First-principles data

## bare Ru(0001), reaction [C5H14NSi]* + RuCpEt(CO)2 → Et* + [C5H14NSi]Ru(C5H5)(CO)2* (RuCpEt(CO)2 = dicarbonyl(cyclopentadienyl)(ethyl)ruthenium) at a full inhibitor layer of (dimethylamino)trimethylsilane (bound by SiMe3(NMe2) → SiC5H14N* + ½ H2; 1.9 per nm²), 1.57 nm² cell, gas at 10 Pa
transition-state theory on optB88-vdW//r2SCAN+rVV10 results
remark: not checked against measurements; from a constrained structure, not a true saddle; the final products' energy is unknown; with estimated vibrations
log10 of the net rate per site in s⁻¹, ignoring competing reactions (150 °C): -32.7
log10 of the net rate per site in s⁻¹, ignoring competing reactions (250 °C): -27.0
log10 of the net rate per site in s⁻¹, ignoring competing reactions (350 °C): -23.1

## monoclinic HfO2(001) after amination to coverages of 3.8 nm⁻² bridging NH2 and 3.8 nm⁻² bridging OH, reaction N-H* + MoO2Cl2 → N-MoO2Cl* + HCl at a full inhibitor layer of aniline (bound by aniline + NH2* → C6H6N* + NH3; 3.8 per nm²), less one molecule per cell,, 1.06 nm² periodic slab, gas held at 10 Pa
transition-state theory on HSE06-D3(BJ)//r2SCAN+rVV10 results
remark: not checked against measurements; an unconfirmed saddle; the slab has a lower form; with estimated vibrations
log10 of the net rate per site in s⁻¹, ignoring competing reactions (250 °C): 3.8
log10 of the net rate per site in s⁻¹, ignoring competing reactions (400 °C): 3.7
log10 of the net rate per site in s⁻¹, ignoring competing reactions (550 °C): 2.9

## bare W(110), reaction HfCp(NMe2)3 → C11H22HfN3* + H* (by C-H scission; HfCp(NMe2)3 = (cyclopentadienyl)tris(dimethylamido)hafnium) at a full inhibitor layer of butyltrihydroxysilane (bound by Si(nBu)(OH)3 → SiC4H11O3* + ½ H2; 5.4 per nm²), less one molecule per cell,, 1.48 nm² cell, gas at 10 Pa
transition-state theory on optB88-vdW//r2SCAN+rVV10 results
remark: not checked against measurements; from a constrained structure, not a true saddle; the final products' energy is unknown; the reference layer relaxed to a lower form; with estimated vibrations
log10 of the net rate per site in s⁻¹, ignoring competing reactions (150 °C): -69.8
log10 of the net rate per site in s⁻¹, ignoring competing reactions (250 °C): -57.8
log10 of the net rate per site in s⁻¹, ignoring competing reactions (350 °C): -49.7

## methylated amorphous SiO2 (a model of SiOCH), with 2.8 Si-CH3 and 1.4 OH per nm², carrying the product of Mo(CO)6 → Mo(CO)5* + CO, reaction Mo(CO)5* + H2 → Mo(CO)5(H2) (which leaves the surface), 1.45 nm² cell, gas at 10 Pa
transition-state theory on optB88-vdW//r2SCAN+rVV10 results
remark: not checked against measurements; one patch of a glass that a learned potential made; the slab may have a lower form
log10 of the net rate per site in s⁻¹, ignoring competing reactions (150 °C): -0.8
log10 of the net rate per site in s⁻¹, ignoring competing reactions (250 °C): 0.1
log10 of the net rate per site in s⁻¹, ignoring competing reactions (350 °C): 0.8
log10 of the net rate per site in s⁻¹, ignoring competing reactions (450 °C): 1.3

## TiN(111), with a full layer of O in the places of the next N, and H on one O in three, carrying the product of O-H* + MoCp2H2 → O-MoH(C5H5)2* + H2, reaction MoH(C5H5)2* + H2 → MoH2(C5H5)2* + H* (with that H on an atom that held the fragment), 0.93 nm² periodic slab, gas held at 10 Pa
transition-state theory on r2SCAN+rVV10 results
remark: not checked against measurements; a by-product's leaving isn't counted; a product has no bond to the surface, and might desorb; a structure isn't fully relaxed; other bonds change too; the precursor's own reaction is doubtful; the reference surface relaxed to a lower form
log10 of the net rate per site in s⁻¹, ignoring competing reactions (150 °C): -8.2
log10 of the net rate per site in s⁻¹, ignoring competing reactions (250 °C): -6.1
log10 of the net rate per site in s⁻¹, ignoring competing reactions (350 °C): -4.7
log10 of the net rate per site in s⁻¹, ignoring competing reactions (450 °C): -3.6